Computed values

ordered Hf0.5Zr0.5N (space group P4/mmm) by GGA-PBE => volume 12 Å³ per atom
Ga3AlAs2Bi2 (space group P3m1) by GGA-PBE => volume 28 Å³ per atom
Sr2TiPbO6 (space group Fm-3m) by SCAN => volume 14 Å³ per atom
Fe3Co10Pt (space group P3m1) by GGA-PBEsol => volume 11 Å³ per atom